Computed values

Compound; Case; Method; Remark; Ea from the adsorbed state [eV]; Transition state energy with respect to the isolated reactants [eV]; Reverse activation energy [eV]; Overall energy barrier (largest rise from any state to a later one) [eV]
clean Si(001)-2×1, with its top layer of Ge; "reaction Ge2H6(g) → GeH3* + GeH3* (dissociative adsorption; the two halves go to facing atoms of two dimer rows) at whichever two nearby dimer atoms give the lowest path (bare Ge and bare Ge), 2.36 nm² cell"; HSE06-D3(BJ)//r2SCAN+rVV10; r2SCAN+rVV10 missed its lab check on barriers; 0.61; -0.20; 1.45; 0.61